According to rev-vdW-DF2, Ni_3 on the (101) surface of α-cristobalite SiO2 bearing 4.9 F atoms per nm² (lowest form found, unreacted with the surface) (remark: the same calculation in r2SCAN+rVV10 missed its lab check; an atom lies within the surface; includes the cost of raising sunken adatoms to the surface; rests on an intact structure that is metastable against reacting with the surface) has a binding energy per atom against isolated adatoms (positive if bound) of 1.03 eV and an energy to detach one atom as an isolated adatom of 2.18 eV.
At the r2SCAN+rVV10//rev-vdW-DF2 level, dissociation of adsorbed SiF2I into adsorbed SiF2 and an adsorbed I atom on Si-terminated PtSi(011) (axes b < a < c) (remark: not checked against measurements) shows a reaction energy (each species adsorbed separately) of -0.44 eV.
At the rev-vdW-DF2 level, SiH2I(ads) → SiH2(ads) + I(ads) on C54-TiSi2(131) (Si/Ti termination, a < b < c) (remark: this method missed its lab check; no saddle was found on the path) shows an energy of the proposed path's top above the adsorbed reactant of 0.00 eV.
At the PBEsol level, the point defect B_C in rock-salt TaC (#225) (remark: not checked against measurements) shows an isotropic principal value of the elastic dipole (positive if it expands the crystal) of 3.7 eV.
At the rev-vdW-DF2//r2SCAN+rVV10 level, PO(OMe)3 adsorbed on hydroxylated α-Al2O3(0001), with 15.3 bridging OH per nm² (coverage 0.73 per nm², intact) (remark: not checked against measurements) shows an adsorption energy (negative if bound) of -0.73 eV.
According to r2SCAN on HSE06 geometries, the point defect Ru_Hf in monoclinic HfO2 (#14) (charge 0, spin 1, about C1 symmetry, nucleus: O with 1 Ru at 2.11 Å and 3 Hf at 2.15 to 2.27 Å, 2.11 Å from the atom with the most spin) (remark: in a test radical the isotropic part was over 25% off the all-electron value) has an isotropic ¹⁷O hyperfine coupling a of -8.61 MHz and an axial ¹⁷O hyperfine coupling b (A∥ = a + 2b) of 2.54 MHz.
According to PBEsol, LaRh2P2 (P4/nmm) (r2SCAN structure) has a product ρλ of resistivity and mean free path (constant mean free path, along a) of 15.2 ×10⁻¹⁶ Ω m², a product ρλ of resistivity and mean free path (constant mean free path, along c) of 35.0 ×10⁻¹⁶ Ω m² and a product ρλ of resistivity and mean free path (constant mean free path, from the conductivity's mean over directions) of 18.7 ×10⁻¹⁶ Ω m².
At the RPBE//r2SCAN+rVV10 level, the removal of one surface atom as Pt(g) on initially bare Pt(111), after adsorbing 3.7 Cl per nm² (0.80 nm² cell) (remark: not checked against measurements; an upper bound) shows a removal energy (at the easiest site found, with any ligands taken from the surface) of 5.21 eV.
At the HSE06 level, an O vacancy near the interface of orthorhombic Hf0.5Zr0.5O2(100) on amorphous SiO2 (0.6 Å into the amorphous SiO2 from interface 1, total charge +1, reaction: H in the O vacancy → the vacancy + H on a nearby anion) (remark: one path at one site in one model; not checked against measurements) shows a forward barrier of 2.30 eV, a reverse barrier of 0.41 eV and a reaction energy (final less initial state) of 1.89 eV.
At the HSE06 on r2SCAN geometries level, an O atom (bonded to 2 In, 1 Ga and 1 Zn; 3.96 Å from the defect) at interstitial H (charge +1; as a hydroxyl; nearest metals Ga at 2.5 Å, Ga at 2.6 Å, In at 2.6 Å, In at 2.7 Å and In at 2.7 Å) in amorphous InGaZnO4 quenched at 3 K/ps (remark: such values missed their lab check; a learned potential made the glass; the sign means little, as η is near 1) shows a quadrupole coupling C_Q of ¹⁷O of -3.32 MHz.
According to scalar-relativistic r2SCAN, an isolated neutral Ca–Os atom pair (lowest electronic state found, the interaction energy over the bare nuclei's repulsion) (remark: not checked against measurements; lacks spin-orbit coupling, which matters here) has a screening function (1 Å apart) of 0.00618, a screening function (1.1 Å apart) of 0.00418, a screening function (1.2 Å apart) of 0.00279, a screening function (1.3 Å apart) of 0.00182, a screening function (1.4 Å apart) of 0.00114 and a screening function (1.5 Å apart) of 0.000675.
According to B2GP-PLYP-D3(BJ)//ωB97X-D3(BJ), the gas-phase dissociative electron attachment e⁻ + CoCl2(NMe3) → CoCl2⁻ + NMe3 (remark: not checked against measurements; spin-contaminated) has a thermochemical threshold energy at 0 K of -1.32 eV.
According to B2GP-PLYP-D3(BJ)//ωB97X-D3(BJ), gaseous CoFCl2 (name: dichlorofluorocobalt) (remark: not checked against measurements; not a one-electron transition, so may not be a spectrum's first strong band) has an anion vertical detachment energy of 4.93 eV.
According to r²SCAN, heavily doped Ge (Fd-3m) with In substituting for 0.781% of the host atoms (3.4×10²⁰ cm⁻³) (periodic array of neutral dopants, at the undoped r2SCAN lattice, no spin-orbit coupling, conduction band edge taken at L) (remark: the same calculation in HSE06 missed its lab check) has a rise of the absorption edge of 0.364 eV, an optical effective mass of the holes of 0.274 m_e and a unscreened plasma energy of 1.31 eV.
According to r2SCAN+rVV10, the band of the scissor of AsH2 bonded to Si (one mode per cell) at the reacting site after the step AsH3(g) → AsH2* + H* (at the two atoms of one dimer (bare Si and bare Ge)) on clean, 2×1-reconstructed (001) face of silicon (2.4 nm² cell) (remark: the product may have lower forms) has a harmonic wavenumber of 969 cm-1 and a harmonic wavenumber with D in place of H of 690 cm-1.
At the RPBE//rev-vdW-DF2 level, MoF4 adsorbed on the Mo(321) surface (remark: the same calculation in rev-vdW-DF2 missed its lab check on binding energies; some starts fell apart, so it may be short-lived) shows a harmonic free energy of adsorption at 10 Pa (200 °C) of -2.08 eV, a harmonic free energy of adsorption at 10 Pa (300 °C) of -1.78 eV and a harmonic free energy of adsorption at 10 Pa (400 °C) of -1.47 eV.
At the PBE0-D3(BJ) level, the gas-phase reaction Pt(MeCp)Me3 + H2O → Pt(MeCp)Me2(OH) + CH4 (remark: not checked against measurements; the barrier from the reactants' complex may be much higher) shows an activation enthalpy at 298 K (one step, from separated reactants) of 165.5 kJ/mol and an activation entropy at 298 K and 1 bar (one step, from separated reactants) of -155 J/(mol K).
According to HSE06 on r2SCAN+rVV10 geometries, monoclinic (P21/c) Hf0.5Zr0.5O2 with Sr on 3.12% of the cation sites and compensating vacancies on 1.56% of the O sites (clamped to the polar phase's (111) plane at +1% biaxial strain, in its own lowest orientation, one quasi-random Zr16Hf15SrO63 cell) (remark: not checked against measurements) has a calculated band gap (counting any defect levels) of 5.15 eV.
At the r2SCAN ΔSCF on r2SCAN+rVV10 geometries level, a surface Cu atom (bonded to 8 Cu, and to O of the adsorbate; 0.1 Å above the adsorbate-free surface's top heavy atom) beside intact adsorbed EtOH on pristine copper (100) substrate (coverage 0.99 per nm²) shows a core-level Cu 2p3/2 binding energy (from the Fermi level, calibrated to one measured line) of 932.33 eV, a core-level Cu 2p3/2 binding-energy shift (relative to the substrate's own line) of -0.47 eV, an initial-state part of the Cu 2p3/2 shift (relative to the substrate's own line) of -0.66 eV and a final-state (screening) part of the Cu 2p3/2 shift (relative to the substrate's own line) of 0.19 eV.
At the rev-vdW-DF2 level, adsorbed H2O on Ru(0001) with preadsorbed O at 11.8 atoms/nm² (1.02 nm² cell) (remark: this method missed its lab check on clean surfaces; the layer rearranges into a higher form than its reference, and a lower one may exist) shows an adsorption energy (negative if bound) of -0.89 eV and a change in adsorption energy from the clean surface (positive if weaker) of -0.28 eV.
At the ωB97X-D3(BJ) level, the encounter complex of BBr3 and SiH2 preceding the gas-phase insertion that yields BBr2SiH2Br (singlet) shows a B-Br distance (bond that the reaction breaks) of 2.09 Å, a B-Br Mayer bond order (bond that the reaction breaks) of 0.82, a B-Si distance (bond that the reaction forms) of 2.50 Å, a B-Si Mayer bond order (bond that the reaction forms) of 0.22, a Si-Br distance (bond that the reaction forms) of 2.41 Å and a Si-Br Mayer bond order (bond that the reaction forms) of 0.74.
At the DD-r2SCAN + one-dimensional multiphonon theory with HSE06 coupling level, the point defect v_O in bixbyite Y2O3 (net spin 0 μB at charge +2 and 1 μB at charge +1) (remark: from an extrapolated curve; other routes probably dominate; such values missed their lab check badly, and real capture can be far faster) shows a direct multiphonon capture cross-section at 300 K (electron capture at charge +2) of 1.5e-22 cm².
At the HSE06 (relaxed in HSE06) level, nitrogen substituting for oxygen in amorphous indium gallium zinc oxide (In:Ga:Zn = 1:3:2) (remark: a learned potential made the glass; not checked against measurements, and a related check on crystals missed) shows a standard deviation over sites of the reaction energy of filling the O vacancy (from ½N2, charge 0 when empty and -1 when filled, Fermi level at the conduction band minimum) of 0.58 eV and a standard deviation over sites of the reaction energy of filling the O vacancy (from ½N2, charge +2 when empty and -1 when filled, Fermi level at the conduction band minimum) of 0.61 eV.
According to HSE06 ΔSCF on HSE06+D3(BJ) geometries, an O atom (bonded to 2 Hf at 1.99 to 2.02 Å with an angle of 153°; 1.7 Å from the defect's centre; 2.4 Å into the amorphous HfO2 from the interface) at an O vacancy (charge +2; 2.1 Å into the amorphous HfO2 from the interface) in a stack of a-HfO2/1L-MoS2 heterostructure (remark: atoms' shifts narrowly missed their lab check; one small model of the interface; not converged with the cell's size) has a core-level O 1s binding-energy shift (relative to the mean line inside the amorphous HfO2 without the defect) of 0.21 eV.
At the ωB97M-V//r2SCAN+rVV10 level, the reaction N2(g) → N2* (addition to dangling bonds; one N atom bonds to each site) at an atom of a step's edge and a top atom bonded to it (bare Si and bare C) on otherwise H-terminated 4H-SiC(000-1) with bilayer steps (2.62 nm² cell) (remark: r2SCAN+rVV10 missed its lab check on barriers) shows an activation barrier (from the adsorbed state) of 1.53 eV, a transition-state energy (relative to the separated reactants) of 1.32 eV, a reverse barrier of 0.23 eV and an overall barrier (largest rise from any state to a later one) of 1.53 eV.
According to ωB97X-D3(BJ), gaseous EtPO3H2⁺ (doublet, cation of: ethylphosphonic acid) has a Hirshfeld spin population on the CH2 group of 0.00, a Hirshfeld spin population on the P atom of 0.04, a Hirshfeld spin population on each OH group of 0.04 and a Hirshfeld spin population on the O atom that bears no H of 0.86.
At the PBEsol ΔSCF on r2SCAN+rVV10 geometries level, an S atom (in C2H5S; bonded to C, and to 2 Ga of the surface) of reacted EtSH (split into C2H5S (on Ga) and H (on O)) on bare β-Ga2O3(010) (coverage 0.73 per nm²) (remark: its lab check passed, but had no case like this; the surface is metastable, as it has a lower form; other products may be lower) shows a core-level S 2p3/2 binding energy (from the vacuum level of the adsorbate-free surface, calibrated to one measured line) of 168.71 eV.
At the ωB97M-V//ωB97X-D3(BJ) level, gas-phase negative ion formation via e⁻ + HfF4(CO) → HfF3(CO)⁻ + F (remark: not checked against measurements) shows a thermochemical threshold energy at 0 K of 5.17 eV.
At the PBE0-D3(BJ)//ωB97X-D3(BJ) level, the gas-phase dissociative electron attachment e⁻ + Hnacnac → CH3NC(CH3)CHCCH3 + NHMe⁻ (parent molecule: N,N'-dimethyl-2,4-pentanediimine (enamine)) (remark: not checked against measurements) shows a thermochemical threshold energy at 0 K of 4.12 eV.
According to PBEsol ΔSCF on r2SCAN+rVV10 geometries, a surface Rh atom (bonded to 9 Rh, and to C of the adsorbate; 0.1 Å above the adsorbate-free surface's top heavy atom; one of 2 alike) beside intact adsorbed C2H2 on pristine rhodium (111) substrate (coverage 1.01 per nm²) has a core-level Rh 3d5/2 binding energy (from the Fermi level, calibrated to one measured line) of 307.09 eV and a core-level Rh 3d5/2 binding-energy shift (relative to the substrate's own line) of -0.13 eV.
At the transition-state theory on optB88-vdW//r2SCAN+rVV10 level, the reaction RuO4 → RuO4* (in which the surface's Si-N bond parts) at a full inhibitor layer of acetic acid (bound by AcOH + NH2* → C2H3O2* + NH3; 4.3 per nm²) on non-crystalline Si3N4 with 4.3 surface NH2 and 4.3 surface NH per square nanometer (1.16 nm² cell, gas at 10 Pa) (remark: not checked against measurements; from a constrained structure, not a true saddle; its edge-sharing tetrahedra may be unusually reactive; its electronic state is in doubt; one patch of a glass that a learned potential made; the final products' energy is unknown; the slab has a lower form; with estimated vibrations) shows a log10 of the net rate per site in s⁻¹, ignoring competing reactions (150 °C) of -43.1, a log10 of the net rate per site in s⁻¹, ignoring competing reactions (250 °C) of -34.7 and a log10 of the net rate per site in s⁻¹, ignoring competing reactions (350 °C) of -29.0.
According to ωB97M-V/SMD//B3LYP-D4, the reaction of HF with Si(OH)2(NHSiH3)2 in water to give SiH3(NH2) and SiF(OH)2(NHSiH3) (undissociated molecules at 1 mol/L in pure water, no explicit solvent) (remark: checked against only a few measurements; the continuum hydrates HF too weakly) has a Gibbs energy of reaction at 25 °C of -71.8 kJ/mol and an electronic energy of reaction of -66.3 kJ/mol.